Calculated properties

Q: What does r2SCAN give for tetragonal Ag₂LiO₄V (space group I4̄2m, tetragonal)?
A: The E_f is -1.7 eV per atom.

Task: estimate the r2SCAN result for tetragonal C₂CoPa₂ (space group I4/mmm, tetragonal).
Answer: ρ_calc 11.73 g/cm3, formation energy with respect to competing phases -19 meV atom⁻¹, atomization energy per atom 7.02 eV per atom and density of states at the Fermi level 0.51 per eV per atom

Q: What does r2SCAN give for orthorhombic LaNaO₆Tc₂ (011) (space group Pmc2₁, orthorhombic) (remark: may be polar)?
A: The surface energy per unit area is 1.3 J m⁻².

Task: estimate the r2SCAN with spin-orbit coupling, self-consistent result for TiMn3Ir4 (space group Cmmm).
Answer: magnetic anisotropy energy density K calculated self-consistently with r²SCAN 1.21 MJ/m³ and self-consistent r2SCAN magnetic anisotropy energy per magnetic atom 0.275 meV

Task: estimate the r2SCAN+rVV10 result for monoclinic GeS₄Ta (space group P2₁/m, monoclinic).
Answer: net magnetic moment μ 0.0 μB per atom

Q: What does r2SCAN+rVV10 give for Sb2B4O8(C2O4) (space group P21/c)?
A: The ρ_calc is 3.58 g/cm3, the formation energy with respect to competing phases is 121 meV atom⁻¹ and the atomization energy per atom is 5.88 eV per atom.

Task: estimate the r2SCAN+rVV10 result for Mg2In2S5 (space group P-3m1).
Answer: ρ_calc 3.64 g/cm3 and atomization energy per atom 3.86 eV per atom

Task: estimate the r2SCAN+rVV10 result for monoclinic Mg₂Sc₂Se₅ (space group P2/m, monoclinic).
Answer: ρ_calc 4.42 g/cm3, formation energy with respect to competing phases 6 meV atom⁻¹ and atomization energy per atom 4.59 eV per atom

Q: What does r2SCAN give for monoclinic AlGdO₂ (space group P2₁/c, monoclinic) (remark: the magnetic order is undecided)?
A: The net magnetic moment μ is 0.0 μB per atom.

Q: What does the learned potential PET-OMATPES, at its own relaxed structure and not DFT's give for monoclinic Ni₂Sc₂Si₃ (space group P2₁/m, monoclinic)?
A: The volume after relaxation with a machine learning potential is 15.19 Å³ per atom, the E_f (MLIP energies, MLIP-relaxed geometries) is -0.650 eV per atom and the machine-learned force field energy above the hull of competing phases at MLFF-optimised geometries is 188 meV atom⁻¹.

Q: What does diffusion Monte Carlo on cohesion (with LDA's fixed nodes) give for tetragonal ordered MgTe₀.₈S₀.₂ (space group I4̄m2, tetragonal)?
A: The diffusion Monte Carlo cohesive energy is 3.26 eV per atom.

Task: estimate the r2SCAN+U result for triclinic CrNa₄O₁₂OsW₂ (space group P1̄, triclinic).
Answer: shear modulus μ 100 GPa and Young's modulus of elasticity 243 GPa